First-principles data

## orthorhombic Ni₅GeO₁₀B₂ in Pnma
a study of an altermagnet's splitting in HSE06 (with r2SCAN+U's k-mesh correction) results
remark: from a coarse k-mesh
mean altermagnetic splitting in HSE06: 0.006 eV

## rhombohedral In₃P₂ in R3̄m
r2SCAN+rVV10 results
net magnetic moment: 0.00 μB per atom

## orthorhombic ScAsTe in Pnma
r2SCAN+rVV10 results
formation energy: -1.14 eV per atom

## P2SeS4 in C2/c
r2SCAN results
formation energy: -0.17 eV per atom

## trigonal MoAu₄Te₄ in P3̄
r2SCAN+rVV10 results
volume: 28.1 Å³ per atom

## Cs3Au3Sn2 in R-3m
r2SCAN results
formation energy: -0.39 eV per atom

## Y2Ge in P-62m
r2SCAN results
net magnetic moment: 0.66 μB per atom

## monoclinic InCuGe₂P₄ in Pc
r2SCAN+rVV10 results
density: 4.56 g/cm³
energy above competing phases: 10 meV/atom
cohesive energy: 3.82 eV/atom